Calculated properties

We ran hybrid DFT (HSE06) on the point defect Hg$_{\mathrm{Al}}$ in ordered Ga$_{0.75}$Al$_{0.25}$P$_{0.25}$As$_{0.75}$ [Pmm2] (1/4 substitution) (remark: doubtful) and found that its substitutional energy is 2.4 eV. We ran r2SCAN+rVV10 on Al$_4$CrMoRu$_6$ [Amm2] and found that its net magnetization is 0.2 μB per atom. When Mn substituting for Cr in Zr2Cr3Si [P63/mmc] (1 in 18) is calculated with r2SCAN+rVV10, the substitutional energy is -0.4 eV. We ran DFT (r2SCAN) on Zr2NiAu3Al2 [P3m1] and found that its near-Fermi-level density of states (DOS, window half-width ≈ 0.4 eV) is 0.459 states/eV per atom. When the neutral point defect Mn$_{\mathrm{i}}$ in MnSc$_2$Si$_2$Ti [P-4m2] (24-atom cell, chemical potentials of the pure elements) is calculated with DFT-PBEsol (remark: doubtful), the defect formation enthalpy ΔH$_f$ is 1.9 eV. When Au$_2$Te$_2$Y$_7$ [Imm2] is calculated with DFT (r2SCAN), the a is 4.064 Å, the lattice constant b is 15.62 Å and the lattice constant c is 9.777 Å. When the (10-10) surface of La3Pt2NiSn3 [P-62m] (13.1 Å film) is calculated with HSEsol, the near-Fermi-level density of states (DOS, window half-width ≈ 0.2 eV) is 0.407 states/eV per atom. We ran HISS+SOC on a two-dimensional structure of I$_2$O$_2$Sr$_2$Zn [I4/mmm] (2 monolayers) and found that its computed E$_g$ is 3.8 eV. When a (110)-oriented Ag$_2$Al surface [C2/c] (d$_{slab}$ = 8.2 Å) is calculated with hybrid DFT (HSE06) (remark: doubtful: a label or description may not fit the structure that was computed), the E$_{vac}$ − E$_F$ is 4.2 eV. We ran PET-OMat-S (machine-learned potential) on a (100)-oriented ordered Na$_{0.8}$Li$_{0.2}$I surface [Immm] (d$_{slab}$ = 4.4 Å) and found that its surface energy is 0.1 J m-2. We ran r2SCAN+SOC on the neutral point defect V$_{\mathrm{Nb}}$ (site 4 of 4) in As$_3$Nb$_4$P$_3$Ta$_2$ [Cm] (periodic cell with 36 atoms) and found that its near-Fermi-level density of states (DOS, window half-width ≈ 0.4 eV) is 0.365 states/eV per atom. When a (110)-oriented MoNb$_4$ surface [I4/m] (d$_{slab}$ = 5.1 Å) is calculated with DFT (r2SCAN), the nearest-neighbor distance averaged over all atoms is 2.707 Å, the slab thickness between the outermost nuclei is 3.604 Å and the shortest nearest-neighbor distance is 2.683 Å. We ran DFT (r2SCAN) on the neutral point defect V$_{\mathrm{N}}$ in AuCa$_2$NNi [P4/mmm] (30-atom cell, chemical potentials of the pure elements) and found that its defect formation enthalpy ΔH$_f$ is 2.9 eV. When a (100)-oriented BrMgSbSe$_2$ surface [C2/m] (d$_{slab}$ = 13.0 Å) is calculated with DFT-PBEsol, the ionization potential (IP) is 5.3 eV. We ran DFT-PBEsol on HfNiSc [Pnma] and found that its lowest zone-centre optic mode frequency (negative when imaginary) is 68.58 cm-1. We ran DFT-PBEsol on a (001)-oriented PbS$_2$ surface [Pa-3] (d$_{slab}$ = 10.3 Å) and found that its surface energy is 0.2 J m-2.